Simulation summary

OFR2 predicts that α-MnS (Fm-3m) (remark: in its own antiferromagnetic order) has a net spin moment of 0.00 Bohr magnetons per atom.
SCAN predicts that delta-molybdenum mononitride (P6_3mc) has a spin magnetic moment μS on the molybdenum atom of 0.00 μ_B.